| Compound | Space group | Case | Method | Remark | Result |
|---|---|---|---|---|---|
| Zn2SnGeN4 | I-4, No. 82 | - | PET-MAD-S 1.6 (machine-learned potential) | - | elastic stiffness coefficient c44 126.1 GPa; VRH Poisson's ratio 0.278; polycrystalline longitudinal sound velocity 6.557 km/s; polycrystalline transverse sound velocity 3.634 km/s; Debye temperature ΘD from the average sound velocity 521.1 K |
| BaCa2SeO6 | R-3, No. 148 | under biaxial strain of +2% in the (0001) plane, other dimensions fixed | DFT-HSE06 | - | lowest zone-center optical phonon frequency (negative if imaginary) 87.72 cm^-1 |
| CdNbAu2 | P4/mmm, No. 123 | - | DFT-HSE06 | - | B0 135 GPa |
| WMo3Se8 | P-6m2, No. 187 | uniaxial [11-20] strain of +1.5%, laterally clamped | PET-OMAD-S+D3(BJ) (machine-learned potential) | without LO-TO splitting | highest phonon wavenumber at q = 0 (without LO–TO splitting) 354 cm^-1 |
| MoAlB4 | P6/mmm | - | DFT-r2SCAN | - | near-Fermi-level density of states (DOS, window half-width ≈ 0.2 eV) 0.368 states/eV per atom; ħω_p (directional average) 5.828 eV; intraband plasma energy for polarisation parallel to the basal plane 5.692 eV; free-carrier plasma energy in the c direction 6.091 eV; product of resistivity and electron mean free path, averaged over directions 9.105 10⁻¹⁶ Ω m²; basal-plane ρλ 9.266 10⁻¹⁶ Ω m² |
| MgPb2SSe2 | P-3m1, No. 164 | - | DFT-HSE06 | - | calculated direct band gap 1.150 eV |
| TiNbMoAl | P4mm, No. 99 | [001]–[110] shear strain: +5.4% | SevenNet-0 (machine-learned potential) | - | lowest zone-center optical phonon frequency (negative if imaginary) 121.9 cm^-1 |
| Ta2Pd5RuSi4 | I4/mmm, No. 139 | - | DFT-PBEsol | - | near-Fermi-level density of states (DOS, window half-width ≈ 0.4 eV) 0.659 states/eV per atom; G_VRH 48.17 GPa; Hill-averaged Young's modulus 134.4 GPa; frequency of the highest optical mode at Γ in the computed cell 320.5 cm^-1; VRH Poisson's ratio 0.395; polycrystalline longitudinal sound velocity 5.058 km/s |